Simulation summary

At the r2SCAN+rVV10 level, InGaAlSb3 [Imm2] shows a ΔH$_{f}$ of -0.20 eV atom⁻¹.
At the HSE06 level, aluminum(III) oxide [C2/m] shows a calculated bandgap of 5.59 eV. Experimentally, Al2O3 (α (sapphire), R-3c) has a band gap of 8.8 eV.
At the r2SCAN level, the (211) surface of Nb5Si3 [I4/mcm] shows an E$_{surf}$ of 2.63 J/m2.
According to r2SCAN+U, LiCuO$_{2}$ [C2/m] has a BTE-calculated LTC along the a axis at 300 K using r2SCAN+U of 6.16 W/(m K), a lattice contribution to the thermal conductivity along b at 300 K (Peierls–Boltzmann equation, r2SCAN with a Hubbard U correction) of 33.15 W/(m K), a κ$_{L}$ along c at 300 K (r2SCAN+U, phonon BTE) of 6.17 W/(m K), a lattice thermal conductivity along the most conductive direction at 300 K (BTE, r2SCAN+U) of 33.15 W/(m K), a Λ$_{50}$ (r2SCAN+U phonon BTE, 300 K) of 15.9 nm and an average κ$_{L}$ at 300 K without isotope scattering (r2SCAN+U, phonon BTE) of 15.70 W/(m K).